Simulation summary

formula; space group; system; method; remark; result
Sr16Cu7NiO28; P1; -; r²SCAN+U; the magnetic order is undecided; "largest atomic moment 0.94 μB; magnetisation 0.02 T; lead of parallel spins over the best other order -0.1 meV per magnetic atom"
barytocalcite Ba₀.₅Ca₀.₅CO₃; -; -; TASK; -; calculated excess of the least direct gap over the band gap in TASK 0.04 eV
Ni₉CuO₁₀; P-1; -; r²SCAN; -; volume 9.1 Å³ per atom
Y5ScN6; C2/m; -; G0W0@r²SCAN; -; calculated band gap by G0W0 1.12 eV
CuPd₆Sb (001) surface; C2/m; -; r²SCAN; -; work function 4.71 eV
Ba2TiSi2O8; P4bm; (210) surface; r²SCAN; "from the mean of two faces 2.0 eV apart; about 0.8 eV less on a face of like energy; a learned potential puts a cut that couldn't be used 0.43 J/m² lower"; "semilocal electron affinity 2.24 eV; semilocal ionisation energy 6.64 eV"
AlMg₂CuSe₄ (110) surface; I-42m; -; r²SCAN+rVV10; -; surface energy 0.63 J/m²
Cu₁₃Ge₂; P-1; -; r²SCAN; -; formation energy 0.02 eV per atom
Ir₂MoTi₃ (10-11) surface; P-3m1; -; r²SCAN; -; work function 3.78 eV
Cu₄CsS₃ (101) surface; P4/mmm; -; r²SCAN; -; surface energy 0.28 J/m²
RuMn₂Ge; I-4m2; -; r²SCAN; -; "largest atomic moment 3.57 μB; magnetisation 0.00 T; size of the spin polarisation at Fermi level 82 %; lead of parallel spins over the best other order -252 meV per magnetic atom"
AgCs (0001) surface; R-3m; -; the study of adsorption in HSE06 (starting from r²SCAN's structures); -; "adsorption energy of COOH by HSE06 -1.05 eV; adsorption energy of COOH less that of HCOO by HSE06 1.828 eV; adsorption energy of HCOO by HSE06 -2.88 eV"